Computed values

When the (21-31) surface plane of CaNi5 intermetallic in P6/mmm, No. 191 is calculated with r²SCAN, the surface energy per unit area is 1.84 J m⁻². We ran r2SCAN+rVV10 on the (001) surface of Mg2CdZn2Te5 in I-4m2 and found that its surface energy per unit area is 0.47 J m⁻². When the (031) surface plane of cobalt rhodium sulfide (Co2RhS4) in Imma, No. 74 is calculated with r²SCAN, the surface energy per unit area is 1.12 J m⁻². We ran r²SCAN on the (01-12) surface of Mn5Co6Ge in P-3m1 and found that its surface energy per unit area is 2.49 J m⁻². We ran r2SCAN+rVV10 on the (10-1) surface of Au2BrCl3 in P-1 and found that its surface energy per unit area is 0.21 J m⁻². We ran r²SCAN on the (001) surface plane of silver magnesium tin sulfide (Ag2MgSnS4) in P-42m, No. 111 (remark: may be polar) and found that its surface energy per unit area is 1.10 J m⁻². We ran r²SCAN on a (120)-oriented MgAl2SiN4 surface in Pmn21, No. 31 and found that its surface energy per unit area is 2.24 J m⁻². When the (100) surface plane of manganese germanide (Mn5Ge) in P-1, No. 2 is calculated with r²SCAN, the surface energy per unit area is 1.41 J m⁻². We ran r2SCAN+rVV10 on the (001) surface plane of silver beryllium tin selenide (Ag2BeSnSe4) in I-42m, No. 121 (remark: may be polar) and found that its surface energy per unit area is 1.13 J m⁻². We ran r²SCAN on the (133) surface plane of calcium zinc germanide (Ca2ZnGe3) in Fddd, No. 70 and found that its surface energy per unit area is 0.70 J m⁻². When the (111) surface of HfNb2Mo in F-43m is calculated with r²SCAN, the surface energy per unit area is 2.42 J m⁻². When the (001) surface plane of Li4PdAl3 intermetallic in P-4m2, No. 115 is calculated with r²SCAN, the surface energy per unit area is 1.02 J m⁻².